1. Hf3S3Se2Te, neutral S-on-Se antisite (S_Se) (site 1 of 2) in a sheet, pure-element reservoirs, 27-atom supercell: GGA-PBEsol E_form -0.5 eV
2. VCu5Al2 [Pmmm, orthorhombic], neutral missing Al atom (Va_Al) (site 2 of 2), pure-element reservoirs, 32-atom supercell: GGA-PBEsol E_form 2.3 eV
3. hexagonal PdTe, substitutional Bi impurity at the Pd site (Bi_Pd), 12.5% Bi doping: GGA-PBEsol density of electronic states g(E) within roughly 0.4 eV on either side of the Fermi level 0.532 states/eV per atom
4. Cr2Ag2SbS6 [C2/m, monoclinic]: SevenNet-l3i5 (machine-learned potential) isotropic shear modulus μ (Hill approximation) 11.66 GPa, VRH-averaged elastic modulus E 32.24 GPa, Hill-averaged Poisson ratio 0.382, polycrystalline longitudinal elastic wave velocity v_l 3.829 km s⁻¹, transverse acoustic velocity v_T in polycrystalline form 1.673 km s⁻¹, Debye characteristic temperature from elastic data 197.9 K
5. LaFBrI [R3m, rhombohedral]: HSE06+D3(BJ) calculated max. energy gap near E_F 3.968 eV, calculated E_LUMO − E_HOMO 3.968 eV
6. Au2BrI [P42cm, tetragonal], nanosheet, 4 monolayers: optB88-vdW energy of cleavage 0.4 J m-2
7. Cu4ZrS4 [I-42m, tetragonal], (001)-oriented surface, 10.7 Å thick: r²SCAN electron affinity χ 4.6 eV
8. AgAuNi6In2 [Cm, monoclinic]: DFT-LDA ΔE_f 0.1 eV/atom
9. TaMoSe2Te2 [P3m1, trigonal], neutral missing Mo atom (V_Mo) (next to 6 Te), 36-site supercell: SCAN+rVV10 density of electronic states g(E) within roughly 0.4 eV on either side of the Fermi level 0.487 states/eV per atom, spin polarisation near the Fermi level -11.57 %
10. Y6GaSb2 [P-62m], (10-10) surface, 7.1 Å film: GGA-PBEsol surface energy σ 1.1 J m-2
11. VRh2Ga [P4/mmm, tetragonal], substitutional Ru impurity at the Rh site (Ru_Rh), 1 in every 16 substituted: PET-OMAD-S (machine-learned potential) substitution energy E_sub 0.5 eV
12. bct Sn [I4/mmm, tetragonal], (001)-oriented surface, 6.7 Å thick: SevenNet-l3i5 (machine-learned potential) surface energy σ 0.1 J m-2; vs lab value: Sn (I41/amd): mean surface energy 0.673 J/m² (at melting point, in vacuum, zero creep)
13. ScAsO4 [Cmcm, orthorhombic]: r²SCAN electron band mass 0.79 m_e
14. AgCN4H4 [P-1, triclinic], substitutional Hg impurity at the Ag site (Hg_Ag), 1 in every 4 substituted: SevenNet-0+D3(BJ) (machine-learned potential) substitution energy E_sub 0.1 eV
15. CdGe2O5 [P-1], Cu substituting for Cd, 1 in 4: SevenNet-l3i5 (machine-learned potential) substitution energy E_sub 2.0 eV
16. Pd3Ni [C2/m, monoclinic]: GGA-PBEsol a 5.357 Å, lattice constant b 5.356 Å, c lattice constant 8.071 Å